Calculated properties

Ga3InS6 (R3); SCAN+rVV10; direction-averaged hole mass mh (harmonic mean) 0.605 m0
C2 Si1 Zr1 (P3m1); HSE06 hybrid DFT (remark: doubtful); direction-averaged hole mass mh (harmonic mean) 0.475 m0
Al1 Ga2 In2 P5 (I-4m2); DFT (PBEsol); direction-averaged hole mass mh (harmonic mean) 0.210 m0; Hill-averaged shear modulus GH 41.33 GPa; Young's modulus (Voigt–Reuss–Hill average) 105.2 GPa; C11 140.8 GPa; C12 32.30 GPa
ordered ZnSe0.5Te0.5 (P3m1); DFT-LDA; direction-averaged hole mass mh (harmonic mean) 0.232 m0
Gd3 O12 Sc3 Te1 (R3); r2SCAN meta-GGA; direction-averaged hole mass mh (harmonic mean) 2.410 m0; Hill-averaged shear modulus GH 72.97 GPa; Young's modulus (Voigt–Reuss–Hill average) 189.1 GPa; highest zone-center phonon frequency of the computed cell 725.2 1/cm; maximum site-projected spin moment 6.895 Bohr magnetons; mixing energy relative to Gd6TeO12 and Sc6TeO12 in the R-3 structure 25.34 meV/atom
Cd1 K2 O4 Pb1 (P2/m); EV93; direction-averaged hole mass mh (harmonic mean) 1.564 m0
CaAl2SiGeO8 (P3); DFT-LDA (remark: doubtful); direction-averaged hole mass mh (harmonic mean) 5.418 m0
Ca2 La1 O6 Ta1 (C2/m); r2SCAN meta-GGA; direction-averaged hole mass mh (harmonic mean) 2.273 m0